DFT results

a rutile TiO2 supercell (8 formula units) containing 1 oxygen vacancy and 2 Sc substituting for Ti (lowest arrangement found, (110) film clamped to the lattice of RuO2, space group Imm2) was studied in LDA (remark: not checked against measurements; for one orientation of the dopants), where its strain energy relative to the unstrained cell equals 49.8 meV per formula unit, its average in-plane stress (tensile positive) equals -6.0 GPa, its in-plane misfit strain from the basal lattice constant (tensile positive) equals -3.60 % and its c-parameter misfit strain imposed on the film plane (+ tensile, − compressive) equals 1.79 %.

rutile TiO2 codoped with 1 Al_Ti and 1 Ta_Ti per 8 f.u. (most stable structure found, monoclinic Cm, (110) film epitaxially constrained to RuO2) was studied in LDA (remark: not checked against measurements; for one orientation of the dopants), where its strain energy relative to the unstrained cell equals 86.2 meV per formula unit, its average in-plane stress (tensile positive) equals 6.0 GPa, its in-plane misfit strain from the basal lattice constant (tensile positive) equals -2.65 % and its c-parameter misfit strain imposed on the film plane (+ tensile, − compressive) equals 5.07 %.

rutile TiO2 (C2/c structure, (111) layer retaining 50% of its full misfit strain on MoO2) was studied in PBEsol (remark: not checked against measurements), where its strain energy relative to the unstrained cell equals 18.3 meV per formula unit, its average in-plane stress (tensile positive) equals 4.0 GPa, its in-plane misfit strain from the basal lattice constant (tensile positive) equals 2.75 % and its c-parameter misfit strain imposed on the film plane (+ tensile, − compressive) equals -2.82 %.

rutile-type TiO2 with 1 Si substituted for Ti per 8 formula units ((110)-oriented film under +2% biaxial strain, space group P1) was studied in LDA (remark: not checked against measurements; for one orientation of the dopants), where its strain energy relative to the unstrained cell equals 41.9 meV per formula unit and its average in-plane stress (tensile positive) equals 9.8 GPa.

Within PBEsol, rutile-type TiO2 with 1 Ge substituted for Ti per 8 formula units (monoclinic Cm structure, constrained to the IrO2 lattice in the (110) film plane) (remark: not checked against measurements; for one orientation of the dopants) is found to have a strain energy relative to the unstrained cell of 152.3 meV per formula unit, an average in-plane stress (tensile positive) of 8.1 GPa, an in-plane misfit strain from the basal lattice constant (tensile positive) of -2.26 % and a c-parameter misfit strain imposed on the film plane (+ tensile, − compressive) of 7.43 %.

Within LDA, rutile TiO2 ((001) film at +1% biaxial strain, space group P42/mnm) (remark: not checked against measurements) is found to have a strain energy relative to the unstrained cell of 7.6 meV per formula unit and an average in-plane stress (tensile positive) of 3.8 GPa.

Within LDA, rutile TiO2 ((101) film coherently strained to IrO2, space group P21/c) (remark: not checked against measurements) is found to have a strain energy relative to the unstrained cell of 8.2 meV per formula unit, an average in-plane stress (tensile positive) of -3.0 GPa, an in-plane misfit strain from the basal lattice constant (tensile positive) of -2.46 % and a c-parameter misfit strain imposed on the film plane (+ tensile, − compressive) of 7.55 %.

Hf-substituted anatase TiO2 (1 Hf on Ti sites per 8 formula units) ((001)-oriented film under +2% biaxial strain, space group P2) was studied in LDA (remark: not checked against measurements), where its strain energy relative to the unstrained cell equals 25.8 meV per formula unit and its average in-plane stress (tensile positive) equals 5.9 GPa.

Within PBEsol, Ruddlesden-Popper-type Sr2TiO4 (I4/mmm phase, (001) film, biaxial strain of -0.5%) (remark: not checked against measurements) is found to have a strain energy relative to the unstrained cell of 4.1 meV per formula unit and an average in-plane stress (tensile positive) of -1.4 GPa.

NaCl-type MgO with 1 Be substituted for Mg per 16 formula units (Cm-symmetry film with -1% equibiaxial strain in the (001) plane) was studied in LDA (remark: not checked against measurements), where its strain energy relative to the unstrained cell equals 3.8 meV per formula unit and its average in-plane stress (tensile positive) equals -3.5 GPa.

Within LDA, a rutile TiO2 supercell (16 formula units) containing 1 oxygen vacancy and 2 Al substituting for Ti (lowest arrangement found, (001) film at 0% biaxial strain, space group Fmm2) (remark: not checked against measurements) is found to have a strain energy relative to the unstrained cell of 0.0 meV per formula unit and an average in-plane stress (tensile positive) of 0.0 GPa.

Within PBEsol, BaZrO3 perovskite (R-3c phase, (111) film, biaxial strain of +2%) (remark: not checked against measurements) is found to have a strain energy relative to the unstrained cell of 50.9 meV per formula unit and an average in-plane stress (tensile positive) of 5.7 GPa.